Computed values

Calculations on a 5-layer stack of WSe2 in AbA BcB CaC AcA CbC stacking (site letters run upward through the stack, cations lowercase and anions uppercase) with r²SCAN+rVV10 yield a lattice constant set equal to that of the freestanding monolayer of 3.303 Å.
Calculations on a 4-monolayer-thick WS₂ film stacked AbA/BcB/CbC/BcB from bottom to top (site letters run upward through the stack, cations lowercase and anions uppercase) with r²SCAN+rVV10 yield a lattice constant set equal to that of the freestanding monolayer of 3.173 Å.